DFT results

Task: estimate the hybrid DFT (HSE06) result for monoclinic CaReN3 [C2/c, monoclinic].
Answer: calculated smallest valence-to-conduction band separation at the same k-point 2.96 eV and calculated energy gap including spin-orbit interaction 2.80 eV

Q: What does DFT (r2SCAN) give for rhombohedral Zr2MnFe3 [R-3m, rhombohedral]?
A: The incompressibility is 133 GPa.

Task: estimate the the study of a defect (r2SCAN+rVV10, against HSE06's band edges) result for Ru on Cu's site in Cu2InAlTe4 [I-4].
Answer: mid-gap defect formation energy in the most favourable chemical-potential limit 2.57 eV

Q: What does r2SCAN+U give for a neutral O vacancy in Li3FeCr2O6 [C2/m]?
A: The change in total supercell magnetisation on introducing a vacancy is 2 μB.